First-principles data

| Crystal | Space group | Case | Functional | Remark | Result |
|---|---|---|---|---|---|
| orthorhombic ordered BaSe0.25S0.5Te0.25 | Pmmm | +1.5% strain applied along the [001] axis | r²SCAN | without LO-TO splitting | highest-frequency Γ mode without LO–TO splitting 194 cm-1 |
| rhombohedral Mg2AuZn3 intermetallic | R-3m | - | GGA-PBEsol | - | calculated bandgap 0.00 eV |
| tetragonal Zr2AuGa intermetallic | I4/mmm | - | HSE | - | heat of formation -0.54 eV/atom |
| HfV3P2 | I4mm | - | PET-OMat-S (machine-learned potential) | - | V/N 14.0 A^3/atom |
| Sc2Pt2Zn | C2/m | - | rev-vdW-DF2 | - | electronic density of states near the Fermi level (within about 0.4 eV) 0.644 states/eV per atom |
| monoclinic AuGeAs2 | C2/m | at 5 GPa | BLYP | - | electronic density of states near the Fermi level (within about 0.2 eV) 0.372 states/eV per atom; average Fermi velocity 8.669 10⁵ m/s |
| trigonal NbWGeC3 | P3m1 | - | HISS+SOC | - | V/N 12.7 A^3/atom |
| orthorhombic MgCd2Te3 (magnesium cadmium telluride) | Cmc21 | -2.25% strain applied along the [001] axis | r²SCAN | without LO-TO splitting | highest-frequency Γ mode without LO–TO splitting 251 cm-1 |